Computed values

Task: estimate the GGA-PBEsol result for cubic Rb2UBr6 (Fm-3m, No. 225) ((001) plane strained biaxially by +3%).
Answer: magnetic moment per atom 0.22 Bohr magnetons per atom

Q: What does PBEsol+SOC give for cubic TiCo4Cu (F-43m, No. 216) (remark: doubtful)?
A: The magnetic moment per atom is 0.62 Bohr magnetons per atom.

Task: estimate the r²SCAN result for monoclinic H4MnO2Cl2 (C2/m, No. 12) (-3% [001] uniaxial strain) (remark: not the ground state).
Answer: magnetic moment per atom 0.56 Bohr magnetons per atom

Task: estimate the LDA (VWN) result for β-manganese dioxide (P42/mnm, No. 136).
Answer: magnetic moment per atom 0.00 Bohr magnetons per atom

Q: What does r²SCAN give for manganese metagermanate ilmenite ((0001) plane strained biaxially by -0.5%)?
A: The magnetic moment per atom is 0.00 Bohr magnetons per atom.

Q: What does r²SCAN give for orthorhombic Ca3CrN3 (Cmcm, No. 63)?
A: The magnetic moment per atom is 0.14 Bohr magnetons per atom.

Q: What does PBEsol+SOC give for tetragonal YbMn2Ga2 (I4/mmm, No. 139) (remark: not the ground state; 4f moments left out)?
A: The magnetic moment per atom is 0.98 Bohr magnetons per atom.

Task: estimate the vdW-DF2 result for RuFe3Zn4 (P4/mmm) (on the lattice of RuFe3Al4).
Answer: magnetic moment per atom 0.85 Bohr magnetons per atom

Q: What does LDA+SOC give for trigonal Sn2VSe5Te (P3m1, No. 156)?
A: The magnetic moment per atom is 0.13 Bohr magnetons per atom.

Task: estimate the HSE03 result for RaCrS2 (P4/nmm) (spins ferromagnetic).
Answer: magnetic moment per atom 1.00 Bohr magnetons per atom

Q: What does LDA give for monoclinic Fe2Pt3Pd7 (C2/m, No. 12) (applied [010]–[100] shear of +5.4%)?
A: The magnetic moment per atom is 0.73 Bohr magnetons per atom.

Task: estimate the r²SCAN result for Co2Pd2Ni3 (C2/m).
Answer: magnetic moment per atom 0.96 Bohr magnetons per atom

Q: What does r²SCAN give for orthorhombic ErRu2GaC (Cmcm, No. 63)?
A: The magnetic moment per atom is 0.64 Bohr magnetons per atom.

Q: What does GGA-PBEsol give for monoclinic sodium manganese dioxide (P2/c, No. 13) (-0.75% [001] uniaxial strain)?
A: The magnetic moment per atom is 0.00 Bohr magnetons per atom.

Q: What does r2SCAN+rVV10 give for tetragonal TiFe2In (P4/mmm, No. 123) (remark: doubtful)?
A: The magnetic moment per atom is 0.96 Bohr magnetons per atom.

Q: What does SCAN+rVV10 give for rhombohedral manganese(III) oxide (R-3, No. 148) ((0001) plane strained biaxially by -1%)?
A: The magnetic moment per atom is 1.60 Bohr magnetons per atom.

Q: What does HSE06 give for orthorhombic PtPdNi3 (Imm2, No. 44)?
A: The magnetic moment per atom is 0.67 Bohr magnetons per atom.

Task: estimate the HSE06 result for NiMn2TiO6 (R3).
Answer: magnetic moment per atom 0.60 Bohr magnetons per atom

Task: estimate the WC result for hexagonal PdPtNi6 (P-6m2, No. 187) (FM state).
Answer: magnetic moment per atom 0.58 Bohr magnetons per atom

Task: estimate the WC result for tetragonal Mn2Co4AlGe (P4/mmm, No. 123).
Answer: magnetic moment per atom 1.13 Bohr magnetons per atom

Task: estimate the r²SCAN result for trigonal Rb3ErV2O8 (P-3m1, No. 164) ((11-20) plane strained biaxially by -1.2%) (remark: not the ground state).
Answer: magnetic moment per atom 0.21 Bohr magnetons per atom

Task: estimate the r²SCAN result for hexagonal FePdNi (P-6m2, No. 187).
Answer: magnetic moment per atom 1.34 Bohr magnetons per atom

Task: estimate the r²SCAN result for monoclinic Ce2IrGe (P21/m, No. 11).
Answer: magnetic moment per atom 0.21 Bohr magnetons per atom

Q: What does LDA give for tetragonal MnCo2Ni9 (P4/mmm, No. 123)?
A: The magnetic moment per atom is 1.04 Bohr magnetons per atom.

Q: What does GGA-PBEsol give for rhombohedral MnPdS2 (R-3m, No. 166)?
A: The magnetic moment per atom is 0.49 Bohr magnetons per atom.

Task: estimate the r²SCAN result for triclinic MgCdMn4S2Se4 (P1, No. 1) (remark: not the ground state).
Answer: magnetic moment per atom 1.67 Bohr magnetons per atom

Q: What does PBEsol+SOC give for tetragonal CoPt6Sn (P4/mmm, No. 123) ((001) plane strained biaxially by +2%)?
A: The magnetic moment per atom is 0.41 Bohr magnetons per atom.

Task: estimate the r²SCAN result for hexagonal FeNi3Si2 (P-6m2, No. 187).
Answer: magnetic moment per atom 0.35 Bohr magnetons per atom

Q: What does LDA give for monoclinic TiMn2Te6 (C2/m, No. 12) (applied [010]–[001] shear of +4.5%)?
A: The magnetic moment per atom is 0.55 Bohr magnetons per atom.

Q: What does r²SCAN give for orthorhombic CeCuHf2N4 (Cmcm, No. 63) ((001) plane strained biaxially by +2.4%)?
A: The magnetic moment per atom is 0.09 Bohr magnetons per atom.

Q: What does HSE06 give for tetragonal BaVO2H (P4/mmm, No. 123)?
A: The magnetic moment per atom is 0.40 Bohr magnetons per atom.

Task: estimate the r2SCAN+rVV10 result for MgFeSn2O6 (R3).
Answer: magnetic moment per atom 0.41 Bohr magnetons per atom